Calculated properties

Task: estimate the HSE06+D3 result for boron diselenide in P21/c, No. 14.
Answer: net moment 0.00 μB/atom

Task: estimate the r2SCAN result for CoRu7 in P-6m2, No. 187.
Answer: shear modulus 174.8 GPa and Young's modulus 442 GPa